Calculated properties

| Formula | Case | Method | Remark | Transition level above valence band of GaN (+1/0) [eV] |
|---|---|---|---|---|
| a Ga dangling bond (backed by three N) with added Cl near the interface of SiO2 on the polar faces of GaN | 0.6 Å into the GaN from interface 1, the Ga face, (0001), of GaN against SiO2 | HISS | one site in one model; a metastable level in HSE06; a lower structure may be missing; the passivant also bonds to other atoms; the passivant doesn't stay bonded at the defect; the defect moves or rebonds away from this site; the same calculation in HSE06 missed its lab check | 0.39 |